Simulation summary

DFT (r2SCAN) predicts that Y2Ag2Se3S [Cm] (remark: without LO-TO splitting) has a highest Γ-point phonon frequency of 267 1/cm.
r²SCAN+U predicts that NiRuF6 [R-3] (remark: without LO-TO splitting) has a highest Γ-point phonon frequency of 627 1/cm.
r²SCAN+rVV10 predicts that MgCdSe2 [I-42d] (remark: without LO-TO splitting) has a highest Γ-point phonon frequency of 297 1/cm.
r²SCAN+rVV10 gives potassium hexaiodotechnetate(IV) [P21/c] (remark: without LO-TO splitting) a highest Γ-point phonon frequency of 189 1/cm.
DFT (r2SCAN) predicts that AgCu2VSe4 [P-42m] (remark: without LO-TO splitting) has a highest Γ-point phonon frequency of 340 1/cm.
DFT (r2SCAN) predicts that CuZnF6 [R-3] (remark: without LO-TO splitting) has a highest Γ-point phonon frequency of 562 1/cm.
DFT (r2SCAN) gives TiAuAl [P63/mmc] (remark: without LO-TO splitting) a highest Γ-point phonon frequency of 339 1/cm.
DFT (r2SCAN) predicts that AuIr5S8 [F-43m] (remark: without LO-TO splitting) has a highest Γ-point phonon frequency of 427 1/cm.
DFT (r2SCAN) predicts that Ba5In2Al2IrO13Cl [P63/mmc] (remark: has imaginary modes; without LO-TO splitting) has a highest Γ-point phonon frequency of 1003 1/cm.
DFT (r2SCAN) predicts that SrCaSn2O6 [Pmn21] (remark: without LO-TO splitting) has a highest Γ-point phonon frequency of 737 1/cm.
DFT (r2SCAN) gives AgPdF6 [P-1] (remark: without LO-TO splitting) a highest Γ-point phonon frequency of 590 1/cm.
DFT (r2SCAN) predicts that LiGdCl4 [I41/a] (remark: without LO-TO splitting) has a highest Γ-point phonon frequency of 346 1/cm.